DFT results

At the r2SCAN+rVV10 level, Tl₂SBr₆ (No. 225) shows a net spin moment of 0.00 μB per atom.
At the DFT (r2SCAN) level, TeSe₃O₈ (No. 6) shows a net spin moment of 0.00 μB per atom.
At the DFT-PBE level, Ir₅Mg₂SiB₂ (No. 127) shows a net spin moment of 0.00 μB per atom.
At the hybrid DFT (HSE06) level, LuCu5S4 (R3m) shows a net spin moment of 0.00 μB per atom.